[HSE06] PbSnMgSe3 in P2_1/m, #11: calculated band gap = 1.48 eV
[HSE06] BaSr2GaO4F in I4/mcm, #140: calculated band gap = 5.71 eV
[DD-r²SCANH] Sr3Pb5O8 in I4mm, #107, on the lattice of Ba3Pb5O8: calculated band gap = 2.93 eV
[PBEsol] Ca2RuCu3O6 in C2/m, #12: calculated band gap = 0.00 eV